First-principles data

monoclinic CsKLi₄Se₂S in C2/m by HSE06 → calculated energy band gap 3.29 eV
rhombohedral FeTiN₂ in R3̄m by r²SCAN → magnetic moment 0.00 μ_B/atom
monoclinic Sr₆PtTi₅O₁₈ in C2/m by r²SCAN → cell volume per atom 12.0 Å3/atom
tetragonal CuPb₂Sn in I4/mcm by r²SCAN → E_f 0.08 eV per atom
Zn16SbP7N24 in Pm by r2SCANh → cell volume per atom 10.7 Å3/atom
triclinic Cu₄Al₄Si₇Se₁₀S₈ in P1 by the study of doping limits (r2SCAN, against HSE06's band edges) → E_pin(p-type) − E_VBM 0.58 eV, n-type dopability limit below the conduction-band minimum (CBM) 0.59 eV, doping limit (lesser of n-type and p-type) 0.58 eV
orthorhombic PbHo₂Te₄ in Pnma by r²SCAN (remark: 4f moments left out) → magnetic moment 0.00 μ_B/atom
tetragonal LiTlSe₂ in I4̄2d by r²SCAN → magnetic moment 0.00 μ_B/atom
Ru4GeSi5 in Pca21 by HSE06 → cell volume per atom 13.7 Å3/atom
monoclinic Ta₇Ni₁₈Pd₃(001) surface in P2₁/m, no spin by r²SCAN → E_vac − EF 4.90 eV
trigonal Pt₂In₃(101̄0) surface in P3̄m1 by r²SCAN → E_vac − EF 4.26 eV
tetragonal SrCu₂O₄ in I4₁/a by r2SCAN+U → calculated energy band gap 1.09 eV
HfTi2Sn3B2O9N2 in P312 by HSE06 → calculated energy band gap 2.51 eV
monoclinic AlHfF₇(112̄) surface in P2₁/c by r²SCAN → specific surface energy 0.70 J/m^2
tetragonal LaRu₂P₂ in I4/mmm by r²SCAN → cell volume per atom 17.8 Å3/atom
cubic double perovskite Ba₂YNbO₆ by PBEsol → ρ 6.17 g/cm^3, ΔE vs. competing phases 5 meV/atom [experiment: density 6.11 g/cm³]